First-principles data

Sr$_2$Pb (Pnma, #62), elements: metals; r2SCAN (remark: another defect is cheaper); ΔE for the lowest-energy site swap of two unlike atoms 3.89 eV
Ca$_3$Pd$_4$Si$_4$N$_3$ (I4/mmm, #139); r2SCAN; ΔE for the lowest-energy site swap of two unlike atoms 3.12 eV
Sc$_3$Fe$_7$B$_2$ (R-3m, #166); r2SCAN; ΔE for the lowest-energy site swap of two unlike atoms 2.25 eV
ErAl$_2$ (Fd-3m, #227); r2SCAN; ΔE for the lowest-energy site swap of two unlike atoms 3.47 eV
stannite-type ZnAg2GeS4, elements: metals; r2SCAN; ΔE for the lowest-energy site swap of two unlike atoms 0.42 eV
LiV$_3$O$_8$ (P2$_1$/m, #11); HSE06; ΔE for the lowest-energy site swap of two unlike atoms 1.53 eV
AgZn$_2$GaSe$_4$ (I-42m, #121); r2SCAN+rVV10; ΔE for the lowest-energy site swap of two unlike atoms 0.33 eV
FeNi$_5$Al$_2$ (Cmmm, #65), elements: metals; r2SCAN; ΔE for the lowest-energy site swap of two unlike atoms 0.12 eV